Simulation summary

BaYCuO3 [#14] was studied in r²SCAN, where its crystallographic density Dx equals 5.21 g/cm3, its E_hull (compound itself excluded from the hull) equals 75 meV per atom and its cohesive energy Ec equals 5.73 eV per atom.